First-principles data

Crystal  Symmetry  Case  Theory  Work function [eV]  measured
Sc3As2S  Immm  (001) surface  DFT-PBEsol  3.52  -
(011)-oriented CaAu2 surface  Imma, no. 74  -  DFT-PBEsol  3.88  -
(021)-oriented Ba3Ge surface  Cmcm, no. 63  -  r2SCAN+rVV10  2.10  -
(001)-oriented HfSi2 surface  Fddd, no. 70  -  DFT (r2SCAN)  3.44  HfSi2 (Cmcm): work function = 4.51 eV (298 K)
(101)-oriented Mn3RhPd2 surface  C2/m, no. 12  -  DFT (r2SCAN)  4.40  -
(21-34)-oriented In3SnO6 surface  R-3, no. 148  -  DFT (r2SCAN)  4.19  -
Ni4Pt  I4/m  (121) surface  DFT (r2SCAN)  4.93  -
(001)-oriented Si13As9 surface  C2/m, no. 12  -  DFT (r2SCAN)  5.02  -
(100)-oriented LaPt2Si2 surface  I4/mmm, no. 139  -  DFT (r2SCAN)  3.87  -
(100)-oriented ordered Ta0.75Nb0.25 surface  Pm-3n, no. 223  -  DFT (r2SCAN)  3.86  -
(211)-oriented V2W surface  Fd-3m, no. 227  -  DFT (r2SCAN)  3.99  -
(110)-oriented Tm4As3S3 surface  P4mm, no. 99  -  DFT (r2SCAN)  3.37  -
(110)-oriented ordered Hf0.5Ti0.5Nb2 surface  P4/mmm, no. 123  -  DFT (r2SCAN)  4.51  -
Pd2Hg  P-3m1  (11-22) surface  r2SCAN+rVV10  4.69  -
(110)-oriented Ta3Ge surface  Cmcm, no. 63  -  DFT (r2SCAN)  3.50  -
OsSb2  Pnnm  (101) surface  DFT (r2SCAN)  4.78  -
(103)-oriented KZn2Sb2 surface  I4/mmm, no. 139  -  DFT (r2SCAN)  4.21  -
(0001)-oriented DyNbB4 surface  P6/mmm, no. 191  -  DFT-PBEsol  3.17  -
CaCu3O4  Pm-3n  (211) surface  DFT (r2SCAN)  4.76  -
(101)-oriented WPt2 surface  Immm, no. 71  -  DFT (r2SCAN)  5.33  -
(10-12)-oriented ZrTi2 surface  P6/mmm, no. 191  -  DFT (r2SCAN)  3.66  -
(100)-oriented Nb5SiSb2 surface  I4/mcm, no. 140  -  r2SCAN+rVV10  4.19  -
TaNb6Al  Pm-3  (221) surface  DFT (r2SCAN)  3.78  -
(71-2)-oriented Sr2Y4Cu2Fe2O13 surface  C2/c, no. 15  -  r2SCAN+U  4.87  -
(111)-oriented Hf2As3 surface  P4/nmm, no. 129  -  r2SCAN+rVV10  4.35  -
IrAlSi6  R-3m  (11-20) surface  DFT (r2SCAN)  4.73  -
(001)-oriented NdHf3S6 surface  I41/amd, no. 141  -  r2SCAN+rVV10  4.17  -
(110)-oriented MoTc2Si surface  P42/mmc, no. 131  -  DFT (r2SCAN)  4.78  -
Ca2Pd3Zn  R-3m  (21-31) surface  DFT (r2SCAN)  3.14  -
(01-12)-oriented Pd2In2Ga surface  P-3m1, no. 164  -  DFT (r2SCAN)  4.65  -
(110)-oriented La5AuTe4 surface  I4/m, no. 87  -  DFT (r2SCAN)  2.97  -
(110)-oriented zinc-blende CoN surface  -  -  DFT (r2SCAN)  5.08  -